Calculated properties

With r2SCAN, we obtain for Cd₃SnTe₃S (Cm) (with the lattice vectors of Pb₃SnTe₃S) (remark: doubtful) a directionally averaged hole effective mass (harmonic mean) of 0.562 mₑ.
Calculations on ordered PbS₀.₂Te₀.₈ (R-3m) with PBEsol yield a directionally averaged hole effective mass (harmonic mean) of 0.109 mₑ and a median of the energy distribution of optical transitions of 2.043 eV.